Computed values

## Ba2AuSn3 (Fmmm), Pt substituting for Au, 1 in 4
PET-OMAD-S (machine-learned potential) results
substitution energy E_sub: -0.26 eV